## CaMgSi2O6 in the amorphous state, one He atom, at one cell's bottleneck, in a ring of 2 Ca, 1 Mg, 1 Si and 4 O atoms, centred 1.98 Å from the nearest atom of the undisturbed glass, closest contact He to Ca 2.15 Å
transition-state theory on r²SCAN+rVV10 results
remark: not checked against measurements; a learned potential made the glass; uncertain by an order of magnitude or more; a real film may be far more permeable
log10 permeability coefficient (mol m⁻¹ s⁻¹ Pa⁻¹) for that cell at 25 °C, dilute gas: -25.1
log10 permeability coefficient (mol m⁻¹ s⁻¹ Pa⁻¹) for that cell at 200 °C, dilute gas: -20.8
log10 permeability coefficient (mol m⁻¹ s⁻¹ Pa⁻¹) for that cell at 400 °C, dilute gas: -18.6
log10 permeability coefficient (mol m⁻¹ s⁻¹ Pa⁻¹) for that cell at 900 °C, dilute gas: -16.4

## MgAl2O4 in the amorphous state, one He atom, at one cell's bottleneck, in a ring of 2 Al, 2 Mg and 4 O atoms, centred 1.87 Å from the nearest atom of the undisturbed glass, closest contact He to Al 2.05 Å
transition-state theory on r²SCAN+rVV10 results
remark: not checked against measurements; a learned potential made the glass; uncertain by an order of magnitude or more; a real film may be far more permeable
log10 permeability coefficient (mol m⁻¹ s⁻¹ Pa⁻¹) for that cell at 25 °C, dilute gas: -35.1
log10 permeability coefficient (mol m⁻¹ s⁻¹ Pa⁻¹) for that cell at 200 °C, dilute gas: -27.1
log10 permeability coefficient (mol m⁻¹ s⁻¹ Pa⁻¹) for that cell at 400 °C, dilute gas: -23.1

## LaAlO3 in the amorphous state, one Ar atom
transition-state theory on r²SCAN+rVV10 results
remark: not checked against measurements; a learned potential made the glass; uncertain by an order of magnitude or more; a real film may be far more permeable; in some cells one of the path's saddles is unconfirmed, so the barrier may be too low
5-cell median of log₁₀ permeability at 25 °C in the dilute limit, with permeability in mol·m/(m²·s·Pa): -70.4
5-cell median of log₁₀ permeability at 200 °C in the dilute limit, with permeability in mol·m/(m²·s·Pa): -49.7
5-cell median of log₁₀ permeability at 400 °C in the dilute limit, with permeability in mol·m/(m²·s·Pa): -39.2

## amorphous Sc2O3, one N2 molecule, at one cell's bottleneck, in a ring of 4 Sc and 4 O atoms, centred 1.25 Å from the nearest atom of the undisturbed glass, closest contact N to O 2.25 Å
transition-state theory on r²SCAN+rVV10 results
remark: not checked against measurements; a learned potential made the glass; bonds of the glass change; for the intact gas, which may also react with the glass; one of the path's saddles is unconfirmed, so the barrier may be too low; a lower path may be missing; uncertain by an order of magnitude or more; a real film may be far more permeable
log10 permeability coefficient (mol m⁻¹ s⁻¹ Pa⁻¹) for that cell at 25 °C, dilute gas: -81.9
log10 permeability coefficient (mol m⁻¹ s⁻¹ Pa⁻¹) for that cell at 200 °C, dilute gas: -57.4
log10 permeability coefficient (mol m⁻¹ s⁻¹ Pa⁻¹) for that cell at 400 °C, dilute gas: -44.9